* clean (110) surface of tungsten, reaction [C4H9S]* + MoF6 → F* + [C4H9S]MoF5* at a full inhibitor layer of butanethiol (bound by BuSH → C4H9S* + ½ H2; 6.1 per nm²), A = 1.48 nm², P = 10 Pa: transition-state theory on optB88-vdW//r2SCAN+rVV10 (remark: not checked against measurements; each molecule is taken to wait as the bound ion; from a constrained structure, not a true saddle; the adsorbed precursor is ionized, so this holds only at about one per cell; the top may be a constrained point on the way into the layer; with estimated vibrations) log10 of the rate constant of the reaction from the adsorbed state in s⁻¹ (400 °C) -7.2
* amorphous SiO2 with 4.1 OH per nm², reaction O-[C3H9Si]* + GaMe3 → O-GaMe2* + [C3H9Si]Me (GaMe3 = trimethylgallium) at a full inhibitor layer of (dimethylamino)trimethylsilane (bound by SiMe3(NMe2) + H* → SiC3H9* + C2H7N; 2.8 per nm²), less one molecule per cell,, 1.45 nm² cell, gas at 10 Pa: transition-state theory on ωB97M-V//r2SCAN+rVV10 (remark: not checked against measurements; one patch of a glass that a learned potential made; the slab has a lower form; with estimated vibrations) log10 of the rate constant of the reaction from the adsorbed state in s⁻¹ (250 °C) -8.4
* clean (0001) surface of ruthenium, reaction Hf(NMe2)4 → Hf(NMe2)3* + NMe2* (Hf(NMe2)4 = tetrakis(dimethylamido)hafnium) at a full inhibitor layer of 1-hexene (bound by BuCHCH2 → C6H11* + ½ H2; 4.4 per nm²), less one molecule per cell,, A = 1.57 nm², P = 10 Pa: transition-state theory on optB88-vdW//r2SCAN+rVV10 (remark: not checked against measurements; a structure isn't fully relaxed; from a constrained structure, not a true saddle; the inhibitors move aside, over an unknown barrier; with estimated vibrations) log10 of the rate constant of the reaction from the adsorbed state in s⁻¹ (250 °C) -18.4
* clean (111) surface of copper, reaction Ru(tmm)(CO)3 → Ru(CO)3* + tmm* (Ru(tmm)(CO)3 = tricarbonyl(trimethylenemethane)ruthenium), A = 0.88 nm², P = 10 Pa: transition-state theory on rev-vdW-DF2//r2SCAN+rVV10 (remark: this method missed its lab check on sticking probabilities; a lower, reacted state exists; crowded by its periodic images; the saddle covers only part of the step; the saddle may be that of another motion; with estimated vibrations) log10 of the rate constant of the reaction from the adsorbed state in s⁻¹ (250 °C) 12.8
* amorphous HfO2 with 6.7 F per nm², reaction HfCl4 → HfCl3* + Cl* at a full inhibitor layer of aniline (bound by aniline → aniline*; 3.3 per nm²), less one molecule per cell,, 1.19 nm² cell, gas at 10 Pa: transition-state theory on rev-vdW-DF2//r2SCAN+rVV10 (remark: not checked against measurements; a lower path may exist; from a constrained structure, not a true saddle; one patch of a glass that a learned potential made; the rate leaves out the wait in a deeper state, so may be far too fast; the slab has a lower form; the top may be a constrained point on the way into the layer; the top of the way in, as none of the reaction's own was located; with estimated vibrations) log10 of the rate constant of the reaction from the adsorbed state in s⁻¹ (250 °C) 7.8
* a-MoO3 surface (4.1 OH nm⁻²) representing the native oxide of molybdenum, reaction O-[C4H12NSi]* + MoCl5 → O-MoCl4* + [C4H12NSi]Cl at a full inhibitor layer of bis(dimethylamino)dimethylsilane (bound by SiMe2(NMe2)2 + H* → SiC4H12N* + C2H7N; 2.0 per nm²), less one molecule per cell,, A = 1.46 nm², P = 10 Pa: transition-state theory on optB88-vdW//r2SCAN+rVV10 (remark: not checked against measurements; an unconfirmed saddle; one patch of a glass that a learned potential made; with estimated vibrations) log10 of the rate constant of the reaction from the adsorbed state in s⁻¹ (400 °C) 0.4
* clean TiN(100), reaction [C3H7O]* + MoCl5 → Cl* + [C3H7O]MoCl4 at a full inhibitor layer of isopropanol (bound by iPrOH → C3H7O* + ½ H2; 5.0 per nm²), A = 1.78 nm², P = 10 Pa: transition-state theory on rev-vdW-DF2//r2SCAN+rVV10 (remark: not checked against measurements; each molecule is taken to wait as the bound ion; from a constrained structure, not a true saddle; the adsorbed precursor is ionized, so this holds only at about one per cell; with estimated vibrations) log10 of the rate constant of the reaction from the adsorbed state in s⁻¹ (400 °C) -11.2
* fluorine-functionalized amorphous Al2O3 at a coverage of 7.2 F/nm², reaction Hf(MeCp)2Me(OMe) → Hf(MeCp)2(OMe)* + Me* (Hf(MeCp)2Me(OMe) = methoxo(methyl)bis(methylcyclopentadienyl)hafnium), A = 2.22 nm², P = 10 Pa: transition-state theory on optB88-vdW//r2SCAN+rVV10 (remark: r2SCAN+rVV10 missed its lab check on sticking probabilities; a lower path may exist; a structure isn't fully relaxed; one patch of a glass that a learned potential made; the slab has a lower form; with estimated vibrations) log10 of the rate constant of the reaction from the adsorbed state in s⁻¹ (250 °C) -3.2
* Si(100)-(2×1) with two Cl per dimer, one on each dimer atom, reaction Cl* + Si3H8 → SiH3* + SiH2(SiH3)Cl, A = 1.18 nm², P = 10 Pa: transition-state theory on HSE06-D3(BJ)//r2SCAN+rVV10 (remark: r2SCAN+rVV10 missed its lab check on sticking probabilities; a higher saddle may lie on the way; a lower path may exist; other bonds change too; the saddle covers only part of the step) log10 of the rate constant of the reaction from the adsorbed state in s⁻¹ (250 °C) -4.7